Calculated properties

formula & space group & case & theory & remark & result \\
\hline
Nb5Ru & P4/mmm & (110) surface, 4.5 Å film & HISS & - & electronic DOS in a window of about ±0.2 eV centered on the Fermi energy 0.799 states/eV per atom \\
Pd$_5$Fe$_4$(110) surface & No. 139 & 11.3 Å thin film & optB88-vdW & - & electronic DOS in a window of about ±0.2 eV centered on the Fermi energy 0.956 states/eV per atom; spin polarization near E$_F$ -71.23 %; maximum local spin moment 3.137 Bohr magnetons \\
ZrY$_2$As$_3$(110) surface & No. 139 & 8.4 Å thin film & r²SCAN+D3(BJ) & - & electronic DOS in a window of about ±0.2 eV centered on the Fermi energy 0.270 states/eV per atom \\
WTiN$_2$(11-20) surface & No. 156 & 7.6 Å thin film & optB88-vdW & - & electronic DOS in a window of about ±0.2 eV centered on the Fermi energy 0.472 states/eV per atom \\
SnHf$_2$(001) surface & No. 139 & 9.6 Å thin film & DFT-r2SCAN & - & electronic DOS in a window of about ±0.2 eV centered on the Fermi energy 1.436 states/eV per atom \\
Rb$_3$O$_4$F(100) surface & No. 139 & 8.1 Å thin film & r²SCAN+D3(BJ) & - & electronic DOS in a window of about ±0.2 eV centered on the Fermi energy 1.545 states/eV per atom \\
NiPt$_2$Co(110) surface & No. 25 & 6.5 Å thin film & DFT-HSE06 & doubtful: the cells may be in different spin or electronic states, so their differences needn't come from the stated change & electronic DOS in a window of about ±0.2 eV centered on the Fermi energy 0.327 states/eV per atom; spin polarization near E$_F$ -17.53 %; maximum local spin moment 2.506 Bohr magnetons \\
Ir$_5$Ta(010) surface & No. 65 & 11.6 Å thin film & r²SCAN+rVV10 & - & electronic DOS in a window of about ±0.2 eV centered on the Fermi energy 0.870 states/eV per atom \\